Calculated properties

layered hexagonal (held flat) ZnO with Be on 25% of the cation sites, clamped to the wurtzite phase's (0001) plane at -2% biaxial strain, one quasi-random Zn36Be12O48 cell
functional: r2SCAN+rVV10
effective coordination number of Zn: 3.5
d_mean(Zn), bond length: 1.900 Å
effective coordination number of Be: 3.0
d_mean(Be), bond length: 1.542 Å
effective coordination number of O: 2.6
d_mean(O), bond length: 1.727 Å

zinc-blende-type Zn0.67Mg0.33O alloyed with Sr at a cation fraction of 4.17%, fully relaxed Zn30Mg16Sr2O48 supercell, one special quasi-random structure
functional: r2SCAN+rVV10
effective coordination number of Zn: 4.0
d_mean(Zn), bond length: 1.975 Å
effective coordination number of Mg: 4.0
d_mean(Mg), bond length: 1.962 Å
effective coordination number of Sr: 4.0
d_mean(Sr), bond length: 2.316 Å

layered hexagonal (held flat) ZnO with Be on 8.33% of the cation sites, clamped to the wurtzite phase's (0001) plane at -3% biaxial strain, one quasi-random Zn44Be4O48 cell
functional: r2SCAN+rVV10
effective coordination number of Zn: 3.5
d_mean(Zn), bond length: 1.919 Å
effective coordination number of Be: 3.0
d_mean(Be), bond length: 1.537 Å
effective coordination number of O: 3.0
d_mean(O), bond length: 1.836 Å